FeScGeSe5 (Cm) / r2SCAN+rVV10 / largest atomic moment 3.46 μB / magnetisation 0.00 T / lead of parallel spins over the best other order -234 meV per magnetic atom
monoclinic Y4O5 (P2) / r2SCAN+rVV10 / density 4.83 g/cm³ / energy above competing phases 52 meV/atom / cohesive energy 7.09 eV/atom
InGeO (P2/m) / DFT-r2SCAN / density 5.65 g/cm³ / energy above competing phases 12 meV/atom / cohesive energy 4.06 eV/atom
cubic FeCoGe2 (Pm-3m) / DFT-r2SCAN / density 8.88 g/cm³ / energy above competing phases 308 meV/atom / cohesive energy 4.09 eV/atom / states at Fermi level 0.29 per eV per atom
Fe5N (C2221) / DFT-r2SCAN / largest atomic moment 2.65 μB / magnetisation 2.35 T / size of the spin polarisation at Fermi level 22 % / lead of parallel spins over the best other order 101 meV per magnetic atom
tetragonal Sr2N2S (I41/amd) / DFT-r2SCAN / energy of formation -1.36 eV/atom
cristobalite-type boron arsenate / r2SCAN+rVV10 / computed band gap 5.49 eV
Co4Ni (P213) / DFT-r2SCAN / net moment 1.63 μB/atom
wolframite-type ScTaO4 (P2/c) / DFT-r2SCAN / volume 11.6 Å³/atom
Ba3Sr2La10Al6Mo4O35 (Immm) / DFT-r2SCAN / net moment 0.00 μB/atom
GaSnTaO6 (Pnc2) / r2SCAN+rVV10 / volume 11.0 Å³/atom
monoclinic Fe18O27·2H2O (C2) / r2SCAN+U+rVV10 / largest atomic moment 3.93 μB / magnetisation 0.00 T / lead of parallel spins over the best other order -256 meV per magnetic atom
trigonal Li6MnV2O6 (P-3m1) / r2SCAN+U / volume 8.9 Å³/atom
monoclinic VNi3P3 (C2/m) / r2SCAN+rVV10 / energy of formation -0.60 eV/atom
monoclinic Cu2NbO3 (P21/m) / DFT-r2SCAN / net moment 0.00 μB/atom
orthorhombic CaSc2Ni (Pmc21) / DFT-r2SCAN / largest atomic moment 0.08 μB / magnetisation 0.03 T / size of the spin polarisation at Fermi level 5 %